Calculated properties

| compound | symmetry | functional | result |
|---|---|---|---|
| La<sub>2</sub>ZnCrO<sub>6</sub> | P-1 | r²SCAN+U | elastic stiffness C45 20.5 GPa; elastic stiffness C46 2.1 GPa; elastic stiffness C56 -1.4 GPa |
| Ca2ZnIn | Fm-3m | r2SCAN | elastic stiffness C11 49.9 GPa; elastic stiffness C12 31.6 GPa; elastic stiffness C44 38.6 GPa |
| tetragonal Bi$_2$Pd$_4$Hf$_3$Sb$_2$ | I$\bar{4}$2m, No. 121 | r2SCAN | elastic stiffness C11 154 GPa; elastic stiffness C12 88.3 GPa; elastic stiffness C13 85.3 GPa; elastic stiffness C33 151 GPa; elastic stiffness C44 47.6 GPa; elastic stiffness C66 55.3 GPa |
| hexagonal Co$_6$CaAs$_4$ | P$\bar{6}$m2, No. 187 | r2SCAN | elastic stiffness C11 260 GPa; elastic stiffness C12 81.5 GPa; elastic stiffness C13 79.9 GPa; elastic stiffness C33 209 GPa; elastic stiffness C44 82.1 GPa |
| hexagonal Al$_3$IrHf$_3$Ge$_2$ | P$\bar{6}$2m, No. 189 | r2SCAN | elastic stiffness C11 184 GPa; elastic stiffness C12 109 GPa; elastic stiffness C13 110 GPa; elastic stiffness C33 247 GPa; elastic stiffness C44 83.2 GPa |
| triclinic IrPdSe$_6$ | P$\bar{1}$, No. 2 | r²SCAN+rVV10 | elastic stiffness C24 1.5 GPa; elastic stiffness C25 -2.5 GPa; elastic stiffness C26 -4.3 GPa; elastic stiffness C34 -9.6 GPa; elastic stiffness C35 -22.2 GPa; elastic stiffness C36 -0.7 GPa |
| monoclinic VNb$_2$Mg$_2$O$_8$ | C2/c, No. 15 | r²SCAN+U | elastic stiffness C11 223 GPa; elastic stiffness C12 109 GPa; elastic stiffness C13 101 GPa; elastic stiffness C22 254 GPa; elastic stiffness C23 107 GPa; elastic stiffness C33 274 GPa |
| monoclinic Ag$_2$Rb$_3$CsSb$_2$ | Pm, No. 6 | r²SCAN+rVV10 | elastic stiffness C46 4.3 GPa |
| orthorhombic InRu$_2$Nb$_2$ | Cmcm, No. 63 | r2SCAN | elastic stiffness C11 335 GPa; elastic stiffness C12 157 GPa; elastic stiffness C13 152 GPa; elastic stiffness C22 343 GPa; elastic stiffness C23 129 GPa; elastic stiffness C33 331 GPa |
| monoclinic P$_2$Se$_3$ | P2$_1$/c, No. 14 | r²SCAN+rVV10 | elastic stiffness C46 1.7 GPa |
| orthorhombic IrNiY | Imma, No. 74 | r2SCAN | elastic stiffness C44 75.5 GPa; elastic stiffness C55 79.7 GPa; elastic stiffness C66 52.1 GPa |
| Ca3AsBr3 | Pm-3m | r²SCAN+rVV10 | elastic stiffness C11 95.6 GPa; elastic stiffness C12 11.9 GPa; elastic stiffness C44 19.4 GPa |
| orthorhombic CuPd$_4$Mn$_3$ | Fmmm, No. 69 | r2SCAN | elastic stiffness C44 97.9 GPa; elastic stiffness C55 55.1 GPa; elastic stiffness C66 99.3 GPa |
| orthorhombic AlNi$_2$Ba | Pmmn, No. 59 | r2SCAN | elastic stiffness C44 12.7 GPa; elastic stiffness C55 12.0 GPa; elastic stiffness C66 33.2 GPa |
| MnFe6Al5 | Cmmm | r2SCAN | elastic stiffness C44 117 GPa; elastic stiffness C55 106 GPa; elastic stiffness C66 14.5 GPa |
| CrGeON | Pmc21 | r2SCAN | elastic stiffness C44 92.8 GPa; elastic stiffness C55 17.4 GPa; elastic stiffness C66 41.0 GPa |